## amorphous In-Ga-Zn oxide (In:Ga:Zn = 4:1:1), O atom (bonded to 2 In and 1 Zn; 3.66 Å from the defect) at interstitial H (charge -1; as a hydroxyl; nearest metals Ga at 2.4 Å, In at 2.6 Å, In at 2.7 Å, In at 2.8 Å and In at 3.2 Å)
LAK on r²SCAN geometries results
remark: such values missed their lab check; a learned potential made the glass; metals trap two of the electrons, and in HSE06 such forms are almost never as stable as charge +1; includes a lasting rearrangement of the glass
quadrupole coupling C_Q of ¹⁷O: 3.53 MHz

## dried amorphous SiO$_2$ surface with strained, exposed Si and a free OH density of 1.4 nm⁻², F atom (in C4F6; bonded to C; F-C 1.31 Å; one of 2 alike) of reacted hexafluorobutadiene (inserted into a surface Si-O bond), θ = 0.69 nm⁻²
HSE06 ΔSCF on r²SCAN+rVV10 geometries results
remark: its lab check passed, but had no case like this; one small patch, and a learned potential made the glass; the surface is metastable, as it has a lower form; other products may be lower
core-level F 1s binding energy (from the vacuum level of the adsorbate-free surface, calibrated to one measured line): 694.21 eV

## amorphous In-Ga-Zn oxide (In:Ga:Zn = 1:2:1), 99 O atoms, defect-free, quenched sample 1
r²SCAN results
remark: not checked against measurements; a learned potential made the glass
standard deviation over atoms of the initial-state O 1s shift: 0.34 eV
lowest initial-state O 1s binding-energy shift (relative to their mean): -0.94 eV
highest initial-state O 1s binding-energy shift (relative to their mean): 0.74 eV

## solid Zn(hmds)2, crystalline molecular solid, P21/c symmetry, primitive-cell Z = 4
PBE0-D4//rev-vdW-DF2 results
remark: the same calculation in rev-vdW-DF2 missed its lab check on differences between like compounds
static sublimation energy (no vibrations): 103.5 kJ/mol
sublimation enthalpy at 298 K: 99.0 kJ/mol
D4 dispersion part of the static sublimation energy: 125.1 kJ/mol

## the reaction SiClI3* → SiClI2* + I* on Si-terminated TiSi(210) (axes b < c < a)
RPBE//rev-vdW-DF2 results
remark: it probably has a faster way to split
energy of the transition state relative to the gas-phase reactant: -0.52 eV

## C_Te defect in a free-standing 2H-MoTe$_2$ monolayer
HSE results
remark: the defect holds the carrier little better than the perfect sheet does; such values missed their lab check
transition level above valence band (-1/-2): 1.82 eV
transition level below conduction band (-1/-2): -0.25 eV
transition level relative to the vacuum level (-1/-2): -3.40 eV

## gaseous Si(GeH3)(OMe)3, name: (germyl)trimethoxysilane
ωB97M-V//ωB97X-D3(BJ) results
remark: the ion is at best metastable
share of the extra electron's orbital in the relaxed anion that lies outside the free atoms' occupied shells: 9 %
root-mean-square radius of the extra electron's orbital in the relaxed anion: 2.5 Å

## missing O atom near the interface of amorphous ZrO$_2$ with amorphous Al$_2$O$_3$, z = 5.6 Å into a-ZrO$_2$ (z = 0 at interface 2), bonding neighbors: 3 Zr
HISS results
remark: one site in one model; a nearby site is lower; a lower state of another sort isn't counted; the defect moves or rebonds away from this site; includes a wider rearrangement of the stack; not converged with the cell's size; a lower structure may be missing; the same calculation in HSE06 missed its lab check
transition level above valence band of amorphous ZrO2 (+2/+1): 3.57 eV